First-principles data

According to r²SCAN, Pt substituting for Si (PtSi) in β-zirconium monosilicide (1 out of 12) has an electronic DOS in a window of about ±0.4 eV centered on the Fermi energy of 0.418 states/eV per atom.
At the vdW-DF2 level, orthorhombic V-Al compound V5Al [Cmmm, orthorhombic] shows an electronic DOS in a window of about ±0.4 eV centered on the Fermi energy of 1.232 states/eV per atom.
According to MS-PBEl, Nb substituting for Zr (NbZr) (13-fold site) in tetragonal Zr-Ag-Zn compound Zr3AgZn2 [P4/mmm, tetragonal] (1 out of 12) has an electronic DOS in a window of about ±0.4 eV centered on the Fermi energy of 0.871 states/eV per atom.
At the r2SCAN+D3(BJ) level, P substituting for S (PS) (site 2 of 2) in trigonal Hf2TaS4Se2 [P-3m1, trigonal] (1 out of 16) shows an electronic DOS in a window of about ±0.4 eV centered on the Fermi energy of 0.253 states/eV per atom.
According to HSE06, triclinic Co7Al11Ge (cobalt aluminum germanide) [P1, triclinic] (dopants close together) has an electronic DOS in a window of about ±0.4 eV centered on the Fermi energy of 0.197 states/eV per atom.
According to LDA, rhombohedral Nb-Ru-In compound Nb3Ru4In [R-3m, rhombohedral] has an electronic DOS in a window of about ±0.4 eV centered on the Fermi energy of 1.025 states/eV per atom.
According to r2SCAN+rVV10, Pd substituting for Pt (PdPt) in trigonal Sr-Pt-Ni compound Sr6PtNi [P-31c, trigonal] (1 out of 4) has an electronic DOS in a window of about ±0.4 eV centered on the Fermi energy of 0.636 states/eV per atom.
At the WC level, a neutral C-site vacancy (VC) (next to 1 Mo and 3 Si) in rhombohedral Ti2Si2MoC5 [R3m, rhombohedral] (40 atoms/cell) shows an electronic DOS in a window of about ±0.4 eV centered on the Fermi energy of 0.329 states/eV per atom.
At the HISS level, monoclinic TaVMo8Si6 (tantalum vanadium molybdenum silicide) [C2, monoclinic] shows an electronic DOS in a window of about ±0.4 eV centered on the Fermi energy of 0.448 states/eV per atom.
According to vdW-DF-cx, Te substituting for Sb (TeSb) in famatinite-type Cu3SbSe4 (1 out of 4) has an electronic DOS in a window of about ±0.4 eV centered on the Fermi energy of 0.403 states/eV per atom.
At the r2SCAN+rVV10 level, orthorhombic Mg-Zn-Ga compound MgZn3Ga2 [Immm, orthorhombic] shows an electronic DOS in a window of about ±0.4 eV centered on the Fermi energy of 0.257 states/eV per atom.
According to SG4, B substituting for C (BC) in trigonal Hf3AlCN [P-3m1, trigonal] (1 out of 8) (remark: doubtful: the average over energy may be far from the value at the Fermi level itself, and can even change the other way) has an electronic DOS in a window of about ±0.4 eV centered on the Fermi energy of 0.358 states/eV per atom.